the reaction SiHCl3* → SiCl3* + H* on Si-terminated tetragonal MoSi2(112) precovered with 8.1 Cl per nm², 1.24 nm² cell | harmonic transition-state theory on rev-vdW-DF2 (remark: this method missed its lab check on clean surfaces' barriers; the surface itself rearranges; the layer has a lower arrangement that the search missed; the layer rearranges into a higher form than its reference, and a lower one may exist; may include a further rebuilding of the surface; may be too fast, as any rise to the separated fragments isn't counted) | log10 of the forward rate constant in s⁻¹ at 200 °C -11.8 | log10 of the forward rate constant in s⁻¹ at 300 °C -7.6 | log10 of the forward rate constant in s⁻¹ at 400 °C -4.7
amorphous In-Ga oxide (In:Ga = 3:1), O atom (bonded to 3 In; 3.21 Å from the defect) at an O vacancy (charge 0; the missing O was bonded to 3 In and 1 Ga; nearest metals In at 1.7 Å, In at 2.0 Å, Ga at 2.4 Å, In at 2.7 Å and In at 3.6 Å) | HSE06 on r²SCAN geometries (remark: such values missed their lab check; a learned potential made the glass) | oxygen-17 quadrupolar coupling C_Q 5.32 MHz
alpha-Al2O3 [R-3c], Hf on Al's site next to La on Al's site, charge 0, spin 1/2, about C3 symmetry, nucleus: Hf with 6 O at 2.06 to 2.11 Å, part of the defect and with the most spin | HSE06 hybrid DFT (remark: hardly checked against measurements for such a metal; the orbital term is left out, and may be large; the isotropic part lacks core polarization) | isotropic hyperfine coupling constant of ¹⁷⁷Hf 8.02 MHz | ¹⁷⁷Hf anisotropic hyperfine parameter b (A∥ = a + 2b) 9.03 MHz
HfS₂ (P-3m1) with Cl replacing 1.04% of the S atoms, i.e. 3.1×10²⁰ Cl atoms per cm³, bulk layered structure, periodically repeated neutral impurities, r2SCAN+rVV10 lattice of the pure host, spin-orbit coupling not included | r²SCAN on r²SCAN+rVV10 geometries (remark: not checked against measurements) | shift of the valence band maximum on doping, referenced to the host atomic cores -0.029 eV | spectral weight retained by the valence band edge 98 % | chlorine character of the valence band edge 0.2 % | energy shift of the bottom of the conduction band on doping, with the cores of the host atoms lined up -0.028 eV | Bloch spectral weight of the CB edge 82 % | Cl share of the CB edge 0.2 %
pristine anatase TiO₂(101), ordered monolayer of the sulfonic acid C10H5F17O3S (R-SO3H → RSO3* + H*, R = 1H,1H,2H,2H-perfluorodecyl, H* on a surface anion) | rev-vdW-DF2 (remark: this kind of calculation missed its lab check) | grafting density giving the lowest per-molecule energy (of 2.07, 2.58 and 3.45) 2.58 molecules/nm²
NbP [I4₁md], freestanding 0.67-nm-thick (100)-oriented thin film, 4 atomic planes, ordered array of 2.6 Cl adatoms per nm² on the upper surface, at 300 K, current flow in the [010] direction | r2SCAN meta-GGA (remark: not checked against measurements) | ballistic conductance per unit width at E − E_F = -0.2 eV 3.44 G₀/nm | ballistic conductance per unit width at E − E_F = -0.1 eV 3.28 G₀/nm | ballistic conductance per unit width at E − E_F = +0.1 eV 3.61 G₀/nm | ballistic conductance per unit width at E − E_F = +0.2 eV 3.25 G₀/nm
Ni₃Al [Pm3̄m], L1₂ structure, shear on (111) along [112̄], all other stresses relaxed | DFT (PBEsol) (remark: past the first instability in PBEsol) | strain perpendicular to the slip plane at a shear strain of 14% 0.2 % | strain perpendicular to the slip plane at a shear strain of 17.5% 0.2 % | strain perpendicular to the slip plane at a shear strain of 21% 0.2 % | strain perpendicular to the slip plane at a shear strain of 24.5% 0.2 %
wurtzite GaN, rhenium replacing gallium, charge +1, spin 1/2, about Cs symmetry, nucleus: Ga with 4 N at 1.94 to 1.97 Å, 3.34 Å from the atom with the most spin | HSE06 hybrid DFT (remark: the isotropic part lacks core polarization) | ⁶⁹Ga principal hyperfine coupling constant (smallest in magnitude) -7.04 MHz | ⁶⁹Ga A-tensor eigenvalue of intermediate magnitude -7.48 MHz | gallium-69 hyperfine parameter along the principal axis of strongest coupling -8.54 MHz